Calculated properties

* gas-phase oxidative addition Ru(Me-amd)2(CO) + Si2H6 → Ru(Me-amd)2(SiH3)2(CO), Me-amd: N,N'-dimethylacetamidinate: transition-state theory with Eckart tunneling on r²SCAN-D4//ωB97X-D3(BJ) (remark: the same calculation in ωB97M-V missed its lab check on rates; overstated, as the saddle lies below the reactants; may be far slower at low pressure) base-10 logarithm of the limiting high-pressure rate constant k∞ in cm³ molecule⁻¹ s⁻¹ at 100 °C -14.1, base-10 logarithm of the limiting high-pressure rate constant k∞ in cm³ molecule⁻¹ s⁻¹ at 200 °C -14.3, base-10 logarithm of the limiting high-pressure rate constant k∞ in cm³ molecule⁻¹ s⁻¹ at 300 °C -14.5, base-10 logarithm of the limiting high-pressure rate constant k∞ in cm³ molecule⁻¹ s⁻¹ at 400 °C -14.5
* AlN (aluminum nitride), titanium substitutional on aluminum paired with an oxygen substitutional on nitrogen (Ti_Al–O_N), charge 0, spin 1, about Cs symmetry, nucleus: Al with 4 N at 1.85 to 1.92 Å, 2.98 Å from the atom with the most spin, mean of 2 alike: PBEsol on HSE06 geometries (remark: the isotropic part lacks core polarization) isotropic hyperfine parameter a for ²⁷Al 9.11 MHz, b(²⁷Al) = (A∥ − A_iso)/2 0.44 MHz
* gaseous BBr2, name: boron dibromide: binary-encounter-Bethe (BEB) theory on G0W0 levels//ωB97X-D3(BJ) (remark: this method missed its lab check) peak total electron-impact ionisation cross-section 10.3 Å²
* c-boron nitride, Zn_i migration, path: the lowest for long-range travel, charge 0: DD-r²SCAN (remark: not checked against measurements) lowest principal value of the elastic dipole difference, saddle point minus orientation-averaged ground state (positive = expansive) -25.6 eV, intermediate principal value of the saddle-point elastic dipole tensor relative to the orientation-averaged ground state (positive = expansive) -5.3 eV, highest principal value of the activation elastic dipole tensor (saddle point minus orientation-averaged ground state, positive for expansion) 17.2 eV